Calculated properties

r2SCAN-D4/SMD//B3LYP-D4 gives aqueous-phase rupture of the Zr–N linkage in ZrF₃-NHZr(OH)₃, a molecular model of surface-oxidised zirconium nitride, by H₂O₂ whose O–O bond stays unbroken (3 additional explicit water molecules, 1 M etchant, pathway in which the metal first binds the incoming group) (remark: this method missed its lab check; the metal has fewer neighbors than in many solids, so may react far more easily than its film; the metal may hold too few waters; ωB97M-V's barriers on metals are below measured ones; forms with a further bridge, which can be much lower, were left out) a Gibbs energy barrier at 25 °C (largest rise from the reactants or any minimum reached first) of 57.8 kJ/mol and a log10 of the Eyring rate per bond in s⁻¹ (25 °C, 1 mol/L of etchant) of 2.7.

HSE06 gives the complex formed by substitutional Sn and interstitial Co in c-Si (charge +1, spin 1, about C2v symmetry, nucleus: Si with 4 Si at 2.35 to 2.39 Å and 1 Co at 2.76 Å, 2.76 Å from the atom with the most spin, mean of 4 alike) (remark: the isotropic part lacks core polarization) a principal ²⁹Si hyperfine value (smallest in size) of -6.43 MHz, a principal ²⁹Si hyperfine value (middle in size) of -7.62 MHz and a principal ²⁹Si hyperfine value (largest in size) of -9.28 MHz.

binary-encounter-Bethe (BEB) theory on G0W0 levels//ωB97X-D3(BJ) predicts that gaseous AlMe2I (name: iododimethylaluminium) (remark: not checked against measurements) has an electron energy at the peak of the ionization cross section of 60 eV.

HSE06 predicts that the complex formed by substitutional Zr on the Al site and an Al monovacancy in wurtzite AlN (charge +1, spin 3/2, about Cs symmetry, nucleus: N with 3 Al at 1.87 to 1.89 Å, with the most spin, mean of 2 alike) (remark: the ground state is unsure) has an isotropic ¹⁴N hyperfine coupling a of 9.45 MHz, an axial ¹⁴N hyperfine coupling b (A∥ = a + 2b) of 12.5 MHz, a quadrupole coupling eQVzz/h of ¹⁴N of 5.59 MHz, a field-gradient asymmetry η of 0.02, a net spin on the atom (in its Voronoi cell) of 0.840 electrons and a net s spin on the atom (in its PAW sphere) of 0.021 electrons.

r2SCAN gives Mg-Hf co-doped wurtzite AlN with 16.7% Mg and 16.7% Hf on the cation sites (film orientation (0001), biaxial strain +1%, one Al₃₂Mg₈Hf₈N₄₈ SQS, switching path: uniform, via layered hexagonal) (remark: not checked against measurements) a switching barrier of 201.2 meV per formula unit, an energy of the reversed state relative to the start, with the dopants left in place of -5.8 meV per formula unit and a spontaneous polarization (half the charge switched along c) of 110.5 μC/cm².

r2SCAN predicts that an In atom (bonded to 5 O; 3.05 Å from the defect) at an O vacancy with one H 2.9 Å away (charge -1; as H on metal; the missing O was bonded to 1 In and 2 Ga; the metals nearest to the vacant site are Ga at 1.4 Å, Ga at 1.6 Å, In at 2.2 Å, Ga at 2.8 Å and Ga at 3.5 Å) in amorphous In-Ga-Zn-O (In:Ga:Zn = 2:3:1) (remark: not checked against measurements; a learned potential made the glass; metals trap two of the electrons, and in HSE06 such forms are almost never as stable as charge +1; without the cell's charged background, about 0.2 eV higher per unit of positive charge; with the core hole its sign may differ) has an initial-state In 1s binding-energy shift (relative to its element's mean in the defect-free film) of -0.06 eV and an initial-state In 1s binding-energy shift (relative to the same atom without the defect) of -0.32 eV.

HSE06 ΔSCF gives a Ga atom (bonded to 1 F at 1.84 Å and 3 N at 1.92 to 1.94 Å; bonded to the added F; 1.0 Å into the GaN from the interface at the Ga face (0001) of GaN) at a Ga dangling bond (backed by three N) with added F (charge 0; 0.2 Å into the GaN from the interface at the Ga face (0001) of GaN) in a stack of Al₂SiO₅ on (0001) GaN (remark: atoms' shifts narrowly missed their lab check; one small model of the interface) a core-level Ga 2p binding-energy shift (relative to the mean line inside the GaN without the defect) of 0.54 eV.

rev-vdW-DF2 gives a single Ga adatom on bare tetragonal W2N(001), of the β-Mo2N type (remark: the surface is metastable, as it has a lower form) a distance to the nearest W atom (at its lowest site) of 2.66 Å, a height above the clean surface's outermost atom (at its lowest site) of 1.39 Å, a Bader charge (at its lowest site) of -0.14 e and a magnitude of its Hirshfeld spin moment (at its lowest site) of 0.00 μB.

HSE06 predicts that interstitial Cr in ordered Mg₀.₅Zn₀.₅Se (P4̄m2) (alloy with an ordered atomic arrangement) has a distance from the Cr atom to its nearest neighbour, Se (charge +2) of 2.64 Å and a distance from the Cr atom to its nearest neighbour, Se (charge +1) of 2.54 Å.

HSE06 on r2SCAN+rVV10 geometries predicts that Ga-Lu co-doped wurtzite AlN with 8.33% Ga and 8.33% Lu on the cation sites (stress-free, single Al₄₀Ga₄Lu₄N₄₈ special quasirandom structure, collective polarization reversal through the hexagonal-BN-like intermediate) has a calculated band gap (at the transition state) of 4.0 eV.

HSE06 on r2SCAN geometries predicts that a Ga atom (bonded to 5 O; 3.42 Å from the defect) at an O vacancy holding two H (charge 0; as two H on metals; the missing O was bonded to 3 Ga; nearest metals Ga at 1.9 Å, Ga at 2.3 Å, Ga at 2.7 Å, Ga at 3.0 Å and Ga at 3.3 Å) in amorphous oxide of In and Ga in the atomic ratio 1:2 (remark: such values missed their lab check; a learned potential made the glass; includes a lasting rearrangement of the glass) has a quadrupole coupling C_Q of ⁷¹Ga of 9.7 MHz.

ωB97M-V/SMD//B3LYP-D4 with 12 explicit outer waters predicts that the aqueous equilibrium [Ce(H2O)8]³⁺ + NO3⁻ ⇌ [Ce(NO3)(H2O)7]²⁺ + H2O (ligand, in any protonation state: nitrate) (remark: this method missed its lab check; the method's mean absolute error on like measurements is 2.5 log units) has a log10 of the binding constant at 25 °C of 4.7 and a standard Gibbs energy of reaction at 25 °C of -26.6 kJ/mol.

r2SCAN+rVV10//rev-vdW-DF2 gives the reaction Ru(tmm)(CO)3* → Ru(CH2C(CH)CH2)(CO)3* + H* on Al-terminated RuAl(100) precovered with 6.2 CH3 per nm² (1.61 nm² cell, tmm: trimethylenemethane) (remark: the same calculation in rev-vdW-DF2 missed its lab check on clean surfaces' barriers; the barrier may be too high, as the path starts above the reactants' lowest state; the barrier may be too low, as DFT didn't follow the whole path) an activation barrier from the adsorbed reactant of 2.07 eV, an energy of the transition state relative to the gas-phase reactant of 1.25 eV and an energy of the transition state less that on the clean surface, both relative to the gas of 1.45 eV.

binary-encounter-Bethe (BEB) theory on G0W0 levels//ωB97X-D3(BJ) predicts that gaseous SeCl(NEt2) (name: chloro(diethylamido)selenium) (remark: not checked against measurements) has a total electron-impact ionization cross section at 10 eV of 0.373 Å², a total electron-impact ionization cross section at 12 eV of 1.21 Å², a total electron-impact ionization cross section at 15 eV of 3.71 Å², a total electron-impact ionization cross section at 20 eV of 8.72 Å², a total electron-impact ionization cross section at 30 eV of 15.8 Å² and a total electron-impact ionization cross section at 50 eV of 21.2 Å².

r2SCAN+rVV10 gives an S atom (bonded to H and C, and to 2 Cu of the surface) of intact adsorbed EtSH on bare Cu(100) (coverage 0.99 per nm²) a bond length S-H of 1.35 Å, a bond length S-C of 1.83 Å, a shortest bond length S-Cu (to the surface) of 2.27 Å, a longest bond length S-Cu (to the surface) of 2.30 Å and a height above the adsorbate-free surface's top heavy atom of 1.9 Å.

HSE06 gives the complex formed by substitutional N on the O site and substitutional N on the O site in m-ZrO₂ (most stable geometry for each charge state) (remark: the supercell may bias an open shell's anisotropy; not checked against measurements) a lowest principal value of the elastic dipole (positive if it expands the crystal) (charge +3, Fermi level at the valence band top) of 1.7 eV, a middle principal value of the elastic dipole (positive if it expands the crystal) (charge +3, Fermi level at the valence band top) of 8.3 eV and a highest principal value of the elastic dipole (positive if it expands the crystal) (charge +3, Fermi level at the valence band top) of 11.9 eV.

r2SCAN ΔSCF on r2SCAN+rVV10 geometries gives a surface N atom (bonded to 3 Si; 2.0 Å below the adsorbate-free surface's top heavy atom; N-Si 1.73 to 1.78 Å; one of 2 alike) beside reacted WF6 (split into F4W (on N) and 2 × F (on Si)) on pristine (101̄0) facet of β-phase Si₃N₄ (adsorption density 0.76 nm⁻²) (remark: its lab check passed, but had no case like this; other products may be lower) a core-level N 1s binding energy (from the vacuum level of the adsorbate-free surface, calibrated to one measured line) of 403.48 eV, a core-level N 1s binding-energy shift (relative to the substrate's own line) of -0.03 eV, an initial-state part of the N 1s shift (relative to the substrate's own line) of 0.08 eV and a final-state (screening) part of the N 1s shift (relative to the substrate's own line) of -0.11 eV.

r2SCAN predicts that an O atom (bonded to 2 Ga and 1 Zn at 1.83 to 1.95 Å) in amorphous oxide of Ga and Zn in the atomic ratio 1:1 (defect-free, melt-quenched sample 5) (remark: such values missed their lab check; a learned potential made the glass) has a quadrupole coupling C_Q of ¹⁷O of 5.71 MHz and a field-gradient asymmetry η of 0.57.

HSE06 ΔSCF on r2SCAN+rVV10 geometries predicts that a surface Hf atom (bonded to 6 O; 0.8 Å below the adsorbate-free surface's top heavy atom) beside intact adsorbed CO on bare m-HfO₂(001) surface (adsorption density 0.95 nm⁻²) (remark: its lab check passed, but had no case like this; the surface is metastable, as it has a lower form; a bond of the surface opens; less sure for a transition metal in a compound) has a core-level Hf 4f7/2 binding-energy shift (relative to the substrate's own line) of 0.19 eV.

RPBE + transition-state theory with a kT/h prefactor predicts that a normal C-O bond close to the 4H-SiC(11̄00)/SiO₂ interface (0.4 Å into the amorphous SiO2 from interface 1, total charge 0, reaction: C-O + H2 → C-H + H-O) (remark: one path at one site in one model; may include a change elsewhere in the stack; not checked against measurements) has a log10 of the zero-point-corrected forward rate per second (at 125 °C) of -16.9, a log10 of the zero-point-corrected forward rate per second (at 400 °C) of -4.5, a log10 of the zero-point-corrected reverse rate per second (at 125 °C) of -34.3 and a log10 of the zero-point-corrected reverse rate per second (at 400 °C) of -14.8.

rev-vdW-DF2 predicts that atomic F on the Ru(0001) surface (the most weakly bound atom of an adsorbed layer of 5.2 F atoms/nm² (3 per cell), with the others left on the surface, most stable site) has a vibrational frequency of F in the fixed host (lowest of three modes) of 82 cm⁻¹, a vibrational frequency of F in the fixed host (middle of three modes) of 85 cm⁻¹ and a vibrational frequency of F in the fixed host (highest of three modes) of 349 cm⁻¹.

rev-vdW-DF2 predicts that Ir(CH₂CHCH)* on Si-terminated IrSi(011) (b < a < c) at a preadsorbed Cl coverage of 2.5 nm⁻² (A = 1.57 nm²) has a shortest bond from adsorbate Ir to surface Si of 2.29 Å, a shortest bond from adsorbate Ir to surface Ir of 2.65 Å, a shortest bond from adsorbate C to surface Si of 1.88 Å, a shortest bond from adsorbate C to surface Ir of 2.17 Å, a longest C-H bond length within the adsorbate of 1.10 Å and a longest Ir-C bond length within the adsorbate of 2.41 Å.

optB88-vdW//rev-vdW-DF2 predicts that the elementary step MoO₂Br₂(ads) + H(ads) → MoO₂Br(ads) + HBr(ads) on the Si-terminated (110) surface of Mo₅Si₃ (remark: this method puts whole depositions too far uphill) has a reaction energy (each species adsorbed separately) of 1.20 eV.

PBEsol on r2SCAN geometries predicts that amorphous W₃₆Si₁₄N₅₀ with one W atom replaced by Ge (averaged over the different sites) (remark: not checked against measurements; a learned potential made the glass; only 1 site gave a value; sites were chosen for an easy hop of the host's atom) has a binding energy to a neighbouring W vacancy (positive if they attract) of 0.65 eV.

transition-state theory on ωB97M-V//r2SCAN+rVV10 gives the ligand transfer F* + MoO2Cl2 → Cl* + MoO2FCl, which hands Cl to a top Zn atom (originally bonded to 4 F and 1 O) on fluorinated wurtzite ZnO(10-10), with 11.9 F per nm² (1.34 nm² cell) (remark: r2SCAN+rVV10 missed its lab check on barriers; a lower path may exist; other bonds change too; the surface is metastable, as it has a lower form) a log10 of the rate of crossing the barrier in s⁻¹ (from the gas at 1 Torr, per free site, 250 °C) of 4.4, a log10 of the rate of crossing the barrier in s⁻¹ (from the gas at 1 Torr, per free site, 350 °C) of 3.8, a log10 of the rate constant of crossing the barrier in s⁻¹ (from the adsorbed state, 150 °C) of 8.7, a log10 of the rate constant of crossing the barrier in s⁻¹ (from the adsorbed state, 250 °C) of 9.6 and a log10 of the rate constant of crossing the barrier in s⁻¹ (from the adsorbed state, 350 °C) of 10.1.

ωB97M-V//r2SCAN+rVV10 predicts that the reaction Al* + 3 F* + 2 CH3COOH(g) → Al vacancy + AlF(CH3COO)2(g) + 2 HF(g) at a top Al atom (originally bonded to 3 F and 3 O) on (0001) surface of fluorinated α-Al₂O₃, 10.2 F atoms/nm² (rebuilt surface structure, A_cell = 1.37 nm²) (remark: r2SCAN+rVV10 missed its lab check on which materials etch; the surface has many rebuilt forms, and lower ones may exist) has an overall reaction energy per atom removed of 4.23 eV.

r2SCAN gives AlN with dual cation substitution by Mg (8.33%) and Si (8.33%) in the layered-hexagonal (h-BN-type) phase, layers held planar (on a wurtzite-phase (0001) template at -2% epitaxial strain, single quasirandom Al₄₀Mg₄Si₄N₄₈ supercell) (remark: not checked against measurements) an energy relative to the wurtzite film of 583.1 meV per formula unit.

B3LYP-D4/C-PCM predicts that the second transition state in the aqueous cleavage of the Si-N bond of SiF2-NH in the ring SiF2NH(SiH2NH) (a cluster model of silicon nitride) by water (helped by H3PO4) (3 further explicit waters, etchant at 1 mol/L, associative path; at this point: 3 H transfers) has a Si-N distance (bond to the leaving group) of 1.771 Å and a magnitude of the imaginary frequency of 615 cm-1.

r2SCAN gives a Ga atom (bonded to 5 O; 2.65 Å from the defect) at interstitial H (charge -1; as a hydroxyl; nearest metals Ga at 2.2 Å, Ga at 2.3 Å, Ga at 2.3 Å, Ga at 2.6 Å and Ga at 2.7 Å) in amorphous oxide of In and Ga in the atomic ratio 1:5 (remark: not checked against measurements; a learned potential made the glass; metals trap two of the electrons, and in HSE06 such forms are almost never as stable as charge +1; includes a lasting rearrangement of the glass; without the cell's charged background, about 0.2 eV higher per unit of positive charge; with the core hole its sign may differ) an initial-state Ga 1s binding-energy shift (relative to its element's mean in the defect-free film) of -0.04 eV and an initial-state Ga 1s binding-energy shift (relative to the same atom without the defect) of -0.07 eV.

HSE06 predicts that substitutional Pd on the Si site in 4H-SiC (4H polytype, charge +1, spin 1/2, on the hexagonal site of Si, about C3v symmetry, nucleus: C with 3 Si at 1.88 to 1.90 Å and 1 Pd at 2.02 Å, 3.38 Å from the atom with the most spin, mean of 3 alike) has a principal ¹³C hyperfine value (smallest in size) of -1.89 MHz, a principal ¹³C hyperfine value (middle in size) of -2.80 MHz, a principal ¹³C hyperfine value (largest in size) of 14.9 MHz and a core-polarization part of the isotropic ¹³C hyperfine coupling of -5.16 MHz.

rev-vdW-DF2 predicts that the reaction CHNHC* → CHNC* + H* on Co/Si-terminated CoSi2(110) (remark: not checked against measurements) has a reaction energy (each species adsorbed separately) of 0.31 eV.

r2SCAN+rVV10 predicts that the band of the antisymmetric deformation of CH3 bonded to In and Mo (the lower in wavenumber of 2 such; one mode per cell) at the reacting site after the step InMe3 → InMe2* + Me* on adsorbate-free Mo(110) (simulation cell of 1.1 nm²) (remark: not checked against measurements; the product may have lower forms) has an infrared intensity (per cell, field normal to the surface) of 0.1 km/mol.